{"formula": "BiPd3Sr2", "sg": "R-3m", "xc": "r²SCAN", "electric field gradient (EFG) Vzz at strontium nuclei [×10²¹ V/m²]": 0.50, "ηQ(Sr)": 0.00, "absolute value of eQV_zz/h at the strontium nucleus [MHz]": 3.66, "max. NQR freq. (Sr) [MHz]": 0.609, "electric field gradient (EFG) Vzz at palladium nuclei [×10²¹ V/m²]": -7.60, "ηQ(Pd)": 0.34}
{"formula": "PuTlO4", "sg": "P2_1/c", "xc": "r2SCAN+U", "electric field gradient (EFG) Vzz at thallium nuclei [×10²¹ V/m²]": -8.22, "ηQ(Tl)": 0.85}
{"formula": "Ru2GdCe2", "sg": "C2/c", "xc": "r²SCAN", "electric field gradient (EFG) Vzz at gadolinium nuclei [×10²¹ V/m²]": 10.6, "ηQ(Gd)": 0.15, "absolute value of eQV_zz/h at the gadolinium nucleus [MHz]": 324, "max. NQR freq. (Gd) [MHz]": 163, "electric field gradient (EFG) Vzz at ruthenium nuclei [×10²¹ V/m²]": 15.0, "ηQ(Ru)": 0.72}
{"formula": "Re7B3", "sg": "P6_3mc", "xc": "r²SCAN", "electric field gradient (EFG) Vzz at boron nuclei [×10²¹ V/m²]": -0.58, "ηQ(B)": 0.69, "absolute value of eQV_zz/h at the boron nucleus [MHz]": 0.571, "max. NQR freq. (B) [MHz]": 0.307}
{"formula": "Zn4Pd4Y3", "sg": "Immm", "xc": "r²SCAN", "electric field gradient (EFG) Vzz at zinc nuclei [×10²¹ V/m²]": -2.92, "ηQ(Zn)": 0.00, "absolute value of eQV_zz/h at the zinc nucleus [MHz]": 8.62, "max. NQR freq. (Zn) [MHz]": 2.59}
{"formula": "MnFe4Al3", "sg": "P4/mmm", "xc": "r²SCAN", "electric field gradient (EFG) Vzz at manganese nuclei [×10²¹ V/m²]": -1.48, "ηQ(Mn)": 0.00, "absolute value of eQV_zz/h at the manganese nucleus [MHz]": 11.8, "max. NQR freq. (Mn) [MHz]": 3.53}
{"formula": "Rh4TbB4", "sg": "P4_2/nmc", "xc": "r²SCAN", "electric field gradient (EFG) Vzz at rhodium nuclei [×10²¹ V/m²]": -3.03, "ηQ(Rh)": 0.55, "electric field gradient (EFG) Vzz at boron nuclei [×10²¹ V/m²]": -0.42, "ηQ(B)": 0.50, "absolute value of eQV_zz/h at the boron nucleus [MHz]": 0.412, "max. NQR freq. (B) [MHz]": 0.215}
{"formula": "Zr3Fe8Ge", "sg": "R3m", "xc": "r²SCAN", "electric field gradient (EFG) Vzz at germanium nuclei [×10²¹ V/m²]": -1.94, "ηQ(Ge)": 0.00, "absolute value of eQV_zz/h at the germanium nucleus [MHz]": 9.18, "max. NQR freq. (Ge) [MHz]": 1.53}
{"formula": "Nb4RuIr3", "sg": "Pmmm", "xc": "r²SCAN", "electric field gradient (EFG) Vzz at ruthenium nuclei [×10²¹ V/m²]": 6.15, "ηQ(Ru)": 0.04, "absolute value of eQV_zz/h at the ruthenium nucleus [MHz]": 68.4, "max. NQR freq. (Ru) [MHz]": 20.5}
{"formula": "TlF", "sg": "P4/nmm", "xc": "r2SCAN+rVV10", "electric field gradient (EFG) Vzz at thallium nuclei [×10²¹ V/m²]": -14.9, "ηQ(Tl)": 0.00, "electric field gradient (EFG) Vzz at fluorine nuclei [×10²¹ V/m²]": 0.75, "ηQ(F)": 0.00}
{"formula": "Ta4SiB", "sg": "P4/mcc", "xc": "r²SCAN", "electric field gradient (EFG) Vzz at boron nuclei [×10²¹ V/m²]": 1.19, "ηQ(B)": 0.00, "absolute value of eQV_zz/h at the boron nucleus [MHz]": 1.16, "max. NQR freq. (B) [MHz]": 0.582}
{"formula": "SnBiNaS3", "sg": "P2_1/m", "xc": "r2SCAN+rVV10", "electric field gradient (EFG) Vzz at sodium nuclei [×10²¹ V/m²]": 0.30, "ηQ(Na)": 0.31, "absolute value of eQV_zz/h at the sodium nucleus [MHz]": 0.759, "max. NQR freq. (Na) [MHz]": 0.385, "electric field gradient (EFG) Vzz at bismuth nuclei [×10²¹ V/m²]": 4.13, "ηQ(Bi)": 0.09}
{"formula": "TaCsSiS5", "sg": "P-1", "xc": "r2SCAN+rVV10", "electric field gradient (EFG) Vzz at cesium nuclei [×10²¹ V/m²]": 3.32, "ηQ(Cs)": 0.78, "absolute value of eQV_zz/h at the cesium nucleus [MHz]": 0.275, "max. NQR freq. (Cs) [MHz]": 0.055, "electric field gradient (EFG) Vzz at tantalum nuclei [×10²¹ V/m²]": 10.6, "ηQ(Ta)": 0.29}
{"formula": "Co2TaB2", "sg": "I4/mmm", "xc": "r²SCAN", "electric field gradient (EFG) Vzz at tantalum nuclei [×10²¹ V/m²]": -20.9, "ηQ(Ta)": 0.00, "absolute value of eQV_zz/h at the tantalum nucleus [MHz]": 1600, "max. NQR freq. (Ta) [MHz]": 343, "electric field gradient (EFG) Vzz at cobalt nuclei [×10²¹ V/m²]": 2.49, "ηQ(Co)": 0.00}
{"formula": "NH5FeP3O10", "sg": "C2/c", "xc": "r2SCAN+U", "electric field gradient (EFG) Vzz at nitrogen nuclei [×10²¹ V/m²]": 1.09, "ηQ(N)": 0.99, "absolute value of eQV_zz/h at the nitrogen nucleus [MHz]": 0.540, "max. NQR freq. (N) [MHz]": 0.539, "electric field gradient (EFG) Vzz at iron nuclei [×10²¹ V/m²]": 2.09, "ηQ(Fe)": 0.23}
{"formula": "C20H15FN2O2", "sg": "P-1", "xc": "r2SCAN+rVV10", "electric field gradient (EFG) Vzz at fluorine nuclei [×10²¹ V/m²]": 26.9, "ηQ(F)": 0.17}
{"formula": "CuCo5Sc2B2", "sg": "P4/mbm", "xc": "r²SCAN", "electric field gradient (EFG) Vzz at scandium nuclei [×10²¹ V/m²]": 3.07, "ηQ(Sc)": 0.97, "absolute value of eQV_zz/h at the scandium nucleus [MHz]": 16.3, "max. NQR freq. (Sc) [MHz]": 3.15, "electric field gradient (EFG) Vzz at copper nuclei [×10²¹ V/m²]": 0.09, "ηQ(Cu)": 0.00}
{"formula": "CoSr2C4", "sg": "P-1", "xc": "r²SCAN", "electric field gradient (EFG) Vzz at cobalt nuclei [×10²¹ V/m²]": 5.70, "ηQ(Co)": 0.21, "absolute value of eQV_zz/h at the cobalt nucleus [MHz]": 57.9, "max. NQR freq. (Co) [MHz]": 12.3}
{"formula": "Zn2Mg2SrGe2", "sg": "R-3m", "xc": "r²SCAN", "electric field gradient (EFG) Vzz at strontium nuclei [×10²¹ V/m²]": -0.53, "ηQ(Sr)": 0.00, "absolute value of eQV_zz/h at the strontium nucleus [MHz]": 3.91, "max. NQR freq. (Sr) [MHz]": 0.652, "electric field gradient (EFG) Vzz at magnesium nuclei [×10²¹ V/m²]": 0.10, "ηQ(Mg)": 0.00}
{"formula": "AgFe2Sc8", "sg": "Imm2", "xc": "r²SCAN", "electric field gradient (EFG) Vzz at iron nuclei [×10²¹ V/m²]": -6.40, "ηQ(Fe)": 0.30, "electric field gradient (EFG) Vzz at silver nuclei [×10²¹ V/m²]": -6.28, "ηQ(Ag)": 0.15}
{"formula": "CeAgLiCl6", "sg": "P-31c", "xc": "r2SCAN+rVV10", "electric field gradient (EFG) Vzz at lithium nuclei [×10²¹ V/m²]": -0.017, "ηQ(Li)": 0.00, "absolute value of eQV_zz/h at the lithium nucleus [MHz]": 0.016, "max. NQR freq. (Li) [MHz]": 0.008, "electric field gradient (EFG) Vzz at silver nuclei [×10²¹ V/m²]": -0.29, "ηQ(Ag)": 0.00}
{"formula": "PdRuMgSc", "sg": "P4mm", "xc": "r²SCAN", "electric field gradient (EFG) Vzz at palladium nuclei [×10²¹ V/m²]": -4.84, "ηQ(Pd)": 0.00, "absolute value of eQV_zz/h at the palladium nucleus [MHz]": 77.3, "max. NQR freq. (Pd) [MHz]": 23.2}
{"formula": "RhMg5Y", "sg": "Cmcm", "xc": "r²SCAN", "electric field gradient (EFG) Vzz at yttrium nuclei [×10²¹ V/m²]": 8.03, "ηQ(Y)": 0.54, "electric field gradient (EFG) Vzz at rhodium nuclei [×10²¹ V/m²]": 4.74, "ηQ(Rh)": 0.99}
{"formula": "GeB4O7", "sg": "Pmn2_1", "xc": "r²SCAN", "electric field gradient (EFG) Vzz at germanium nuclei [×10²¹ V/m²]": -12.2, "ηQ(Ge)": 0.08, "absolute value of eQV_zz/h at the germanium nucleus [MHz]": 57.7, "max. NQR freq. (Ge) [MHz]": 9.62}
{"formula": "Y4CBiSb", "sg": "Cmcm", "xc": "r2SCAN+rVV10", "electric field gradient (EFG) Vzz at carbon nuclei [×10²¹ V/m²]": 0.86, "ηQ(C)": 0.00, "electric field gradient (EFG) Vzz at bismuth nuclei [×10²¹ V/m²]": -16.5, "ηQ(Bi)": 0.04, "absolute value of eQV_zz/h at the bismuth nucleus [MHz]": 169, "max. NQR freq. (Bi) [MHz]": 28.1}
{"formula": "Ni4La2GeP3", "sg": "P-4m2", "xc": "r²SCAN", "electric field gradient (EFG) Vzz at lanthanum nuclei [×10²¹ V/m²]": -3.73, "ηQ(La)": 0.87, "absolute value of eQV_zz/h at the lanthanum nucleus [MHz]": 18.6, "max. NQR freq. (La) [MHz]": 3.66, "electric field gradient (EFG) Vzz at germanium nuclei [×10²¹ V/m²]": -14.7, "ηQ(Ge)": 0.00}
{"formula": "C14H15NO6", "sg": "P-1", "xc": "r2SCAN+rVV10", "electric field gradient (EFG) Vzz at nitrogen nuclei [×10²¹ V/m²]": -2.55, "ηQ(N)": 0.09, "absolute value of eQV_zz/h at the nitrogen nucleus [MHz]": 1.26, "max. NQR freq. (N) [MHz]": 0.972}
{"formula": "Ag5Au4Sn", "sg": "P-1", "xc": "r²SCAN", "electric field gradient (EFG) Vzz at tin nuclei [×10²¹ V/m²]": 3.23, "ηQ(Sn)": 0.72}
{"formula": "Rb3ThCl7", "sg": "Cm", "xc": "r2SCAN+rVV10", "electric field gradient (EFG) Vzz at thorium nuclei [×10²¹ V/m²]": 8.70, "ηQ(Th)": 0.98, "absolute value of eQV_zz/h at the thorium nucleus [MHz]": 654, "max. NQR freq. (Th) [MHz]": 174}
{"formula": "PtFeV2N", "sg": "P4/mmm", "xc": "r²SCAN", "electric field gradient (EFG) Vzz at vanadium nuclei [×10²¹ V/m²]": -6.10, "ηQ(V)": 0.47, "absolute value of eQV_zz/h at the vanadium nucleus [MHz]": 7.67, "max. NQR freq. (V) [MHz]": 1.60, "electric field gradient (EFG) Vzz at iron nuclei [×10²¹ V/m²]": -2.95, "ηQ(Fe)": 0.00}
{"formula": "GaInAu3Ag", "sg": "P2_1/m", "xc": "r²SCAN", "electric field gradient (EFG) Vzz at gallium nuclei [×10²¹ V/m²]": -5.43, "ηQ(Ga)": 0.92, "absolute value of eQV_zz/h at the gallium nucleus [MHz]": 22.5, "max. NQR freq. (Ga) [MHz]": 12.7}
{"formula": "Ba2AgRhO6", "sg": "I4/m", "xc": "r²SCAN", "electric field gradient (EFG) Vzz at rhodium nuclei [×10²¹ V/m²]": -5.67, "ηQ(Rh)": 0.02}